Within r2SCAN, Pd6Te (R-3m) is found to have a magnetic moment of 0.00 μB/atom.
Within r2SCAN, PbSb2O6-type CaSb2O6 (P-31m) is found to have a magnetic moment of 0.00 μB/atom.
wurtzite cadmium sulfide (P6_3mc) was studied in r2SCAN, where its magnetic moment equals 0.00 μB/atom.
Within r²SCAN+rVV10, CaZn2N2 (P-3m1) is found to have a magnetic moment of 0.00 μB/atom.
ZrRh3Ge2 (P2_1/m) was studied in r2SCAN, where its magnetic moment equals 0.00 μB/atom.
Within r2SCAN, BaGdCuTe3 (Cmcm) (remark: the magnetic order is undecided) is found to have a magnetic moment of 0.00 μB/atom.
Fe3IrSi4 (R3) was studied in r2SCAN (remark: the magnetic order is undecided), where its magnetic moment equals 0.00 μB/atom.
Sr4CaCl10 (I4/m) was studied in r²SCAN+rVV10, where its magnetic moment equals 0.00 μB/atom.
Within r2SCAN, Sm2PdO4 (Cmce) (remark: 4f moments left out) is found to have a magnetic moment of 0.00 μB/atom.
Ti2Rh6B (Fm-3m) was studied in r2SCAN, where its magnetic moment equals 0.00 μB/atom.
beta-yttrium disilicate was studied in r²SCAN+rVV10, where its magnetic moment equals 0.00 μB/atom.
Within r2SCAN, YNiAl (P-62m) is found to have a magnetic moment of 0.00 μB/atom.
lithium hydride (Fm-3m) was studied in r2SCAN, where its magnetic moment equals 0.00 μB/atom.
Within r²SCAN+rVV10, copper(II) sulfide (F-43m) is found to have a magnetic moment of 0.00 μB/atom.
rock salt strontium oxide (Fm-3m) was studied in r²SCANh, where its magnetic moment equals 0.00 μB/atom.
SrMg2P2 (P-3m1) was studied in r2SCAN, where its magnetic moment equals 0.00 μB/atom.
Within r²SCAN+rVV10, CuMgInTe3 (Cm) is found to have a magnetic moment of 0.00 μB/atom.
Within r²SCAN+rVV10, VCo2B4 (Immm) is found to have a magnetic moment of 0.00 μB/atom.
Within r2SCAN, ZrNiIr (P6_3/mmc) is found to have a magnetic moment of 0.00 μB/atom.
Within r2SCAN, SrCa3O4 (Pm-3m) is found to have a magnetic moment of 0.00 μB/atom.
BaCuTeF (P4/nmm) was studied in r²SCAN+rVV10, where its magnetic moment equals 0.00 μB/atom.
Within r2SCAN, VTcGa (I4mm) is found to have a magnetic moment of 0.00 μB/atom.
Within r2SCAN, R-manganese dioxide is found to have a magnetic moment of 0.00 μB/atom.
Within r2SCAN, CaMn3Ti4O12 (Im-3) is found to have a magnetic moment of 0.00 μB/atom.
Within r²SCAN+U, NaFe3O5 (Pnnm) is found to have a magnetic moment of 0.00 μB/atom.
Within r²SCAN+rVV10, Ca2GaSbS5 (Pnma) is found to have a magnetic moment of 0.00 μB/atom.
Within r2SCAN, LiSCN (Pnma) is found to have a magnetic moment of 0.00 μB/atom.
Within r2SCAN, KSi2N3 (Cmc21) is found to have a magnetic moment of 0.00 μB/atom.
KNi3(PO4)(P2O7) (P2_1/c) was studied in r²SCAN+U (remark: the magnetic order is undecided), where its magnetic moment equals 0.00 μB/atom.
MgRhSb (F-43m) was studied in r2SCAN, where its magnetic moment equals 0.00 μB/atom.
YCoSn (Pnma) was studied in r2SCAN, where its magnetic moment equals 0.00 μB/atom.
TmCu3Ni4O12 (Im-3) was studied in r2SCAN (remark: 4f moments left out), where its magnetic moment equals 0.20 μB/atom.